Simulation summary

[GGA-PBE] ordered In₀.₅Ga₀.₅N [#31], (001) in-plane biaxial strain of -1%: volume = 14 Å³/atom
[PBE+D3] Mg2GeSiN4 [P21] (remark: doubtful: it includes the strain energy of another functional's geometry): energy of formation = -1.1 eV/atom
[DFT-LDA] TiTaNbN3 [Imm2], +1.2% biaxial strain in the (010) plane: volume = 10 Å³/atom
[GGA-PBEsol] HgZnSeTe [#160] (remark: without LO-TO splitting): top optical phonon = 174 cm-1
[r2SCAN+rVV10] GeSn₂N₄ [#122], external pressure of 16 GPa: calculated band gap = 2.2 eV
[r²SCAN] Si9Ge3N16 [P1], -1% biaxial strain in the (100) plane: static permittivity = 8
[PET-MAD-S 1.6 (machine-learned potential)] YSc₂F₉ [#65]: volume = 18 Å³/atom
[GGA-PBE] V₇Ni₆C₈ [#175]: largest spin moment on one atom = 1.910 μB